First-principles data

NH2- and NH-covered beta-phase Si3N4(0001) (6.0 and 6.0 per nm², respectively), surface N atom (bonded to 2 H and Si, and to In of the adsorbate; donating an H bond to N; level with the adsorbate-free surface's top heavy atom) beside intact adsorbed InMe3, at a coverage of 0.67/nm²; HSE06 ΔSCF on r2SCAN+rVV10 geometries (remark: its lab check passed, but had no case like this); core-level N 1s binding energy (from the vacuum level of the adsorbate-free surface, calibrated to one measured line): 402.42 eV; core-level N 1s binding-energy shift (relative to the substrate's own line): 1.98 eV
Hf_Mo–V_S complex in free-standing monolayer 2H-MoS2; dielectric-dependent range-separated hybrid r2SCAN (remark: such values missed their lab check); transition level above valence band (+1/0): 0.23 eV; transition level below conduction band (+1/0): 2.52 eV; transition level relative to the vacuum level (+1/0): -6.43 eV; transition level above valence band (0/-1): 1.19 eV; transition level below conduction band (0/-1): 1.56 eV; transition level relative to the vacuum level (0/-1): -5.46 eV
aqueous cleavage of the Si-Si bond of SiH2(OH)-SiH2CH3 (a cluster model of carbon-doped silicon) by OH⁻, 1 M etchant, 3 more waters treated explicitly, associative channel; LC-ωPBE-D3(BJ)/SMD//B3LYP-D4 (remark: this method missed its lab check); Gibbs energy barrier at 25 °C (largest rise from the reactants or any minimum reached first): 76.9 kJ/mol; log10 of the Eyring rate per bond in s⁻¹ (25 °C, 1 mol/L of etchant): -0.7
reaction 8 Al(CH3CH(CH2)CH3)3(g) + Ta(CH3)3Cl2(g) → Al3Ta(s) + 3 Al(CH3CH(CH2)CH3)2(CH3)(g) + 2 Al(CH3CH(CH2)CH3)2Cl(g) + 14 CH3C(CH2)CH3(g) + 7 H2(g); RPBE//rev-vdW-DF2 (remark: this method missed its lab check, putting depositions too far uphill); electronic reaction energy: 3.81 eV; reaction free energy with each gas at 1 bar (200 °C): -10.41 eV; reaction free energy with each gas at 1 bar (300 °C): -12.94 eV; reaction free energy with each gas at 1 bar (400 °C): -15.49 eV
H_i in a-In-Ga-Zn-O (In:Ga:Zn = 1:4:1), 174-atom model no. 8; HISS + transition-state theory with r2SCAN prefactors (remark: a learned potential made the glass; the activation energy is too high, to judge by measurements); log10 of the defect's diffusivity in cm²/s (charge +1, at 100 °C): -22.0; log10 of the defect's diffusivity in cm²/s (charge +1, at 200 °C): -17.5; log10 of the defect's diffusivity in cm²/s (charge +1, at 300 °C): -14.6; log10 of the defect's diffusivity in cm²/s (charge +1, at 400 °C): -12.4
Si-Ge bond breaking by H2O in the water-solvated SiH(GeH3)2-GeH3 cluster model of SiGe, associative pathway in pure water, 3 extra explicit H2O; LC-ωPBE-D3(BJ)/SMD//B3LYP-D4 (remark: this method missed its lab check; in ωB97M-V/SMD it lies below a neighboring minimum, so is no barrier from that side); Gibbs energy of the first transition state relative to the separated reactants (Si-O forms and 2 H transfers, 25 °C): 124.1 kJ/mol; Gibbs energy of the second transition state relative to the separated reactants (Si-Ge breaks, 25 °C): 133.0 kJ/mol
Si(111), with one Cl on each top Si atom, etch step F(g) → F (on its neighbour Si), with the surface's Si-Si parted (the first reaction of F• near the Si-Si back bond of (*Si)2SiCl2; once the site has reacted with 1 Cl2), 1.15 nm² cell; RPBE//r2SCAN+rVV10 (remark: r2SCAN+rVV10 missed its lab check on barriers; a barrierless path may exist; an adsorbed atom starts beneath the surface; another bond may react more easily; includes the strain of a crowded layer; its electronic state is in doubt; semilocal DFT tends to lower or remove radicals' barriers; the etchant has already bound at the start; the saddle may be that of another motion); activation barrier (from the start of the path): 0.43 eV; transition-state energy (relative to the separated reactants): -2.03 eV
Ir-Ir contact between fcc (111) faces with interfacial O at 27.8 at/nm², bottom to top, close-packed rows parallel, leads twinned; PBEsol (remark: the same calculation in r2SCAN missed its lab check; an idealized interface); work of separation (at the weakest cut): 1.81 J/m²